First-principles data

Crystal & Space group & Theory & Remark & Result \\
\hline
YGa3 & Pm-3m & GGA-PBEsol & without LO-TO splitting & top zone-centre optical mode 212 cm-1 \\
CdHg3S3Se & R3m & r²SCAN & - & E$_{form}$ -0.21 eV/atom \\